DFT results

4H-SiC (P63mc), carbon–carbon complex (C_i–C_Si), 4H polytype, charge -1, spin 1/2, on the quasi-cubic site of Si, about Cs symmetry, nucleus: Si with 4 C at 1.83 to 1.89 Å, 2.67 Å from the atom with the most spin, mean of 2 alike by PBEsol on HSE06 geometries (remark: the isotropic part lacks core polarization) -> ²⁹Si isotropic hf coupling (A_xx + A_yy + A_zz)/3 -51.1 MHz, anisotropic part b of the silicon-29 hyperfine interaction (where A∥ = a + 2b) -3.76 MHz
diamond cubic Si (Fd-3m), Se on Si's site next to interstitial H, charge 0, spin 1/2, about C3v symmetry, nucleus: Si with 4 Si at 2.35 to 2.36 Å, 5.84 Å from the atom with the most spin, mean of 3 alike by r2SCAN on HSE06 geometries (remark: the cell is far too small for this state; the isotropic part lacks core polarization) -> ²⁹Si isotropic hf coupling (A_xx + A_yy + A_zz)/3 -18.2 MHz, anisotropic part b of the silicon-29 hyperfine interaction (where A∥ = a + 2b) -0.39 MHz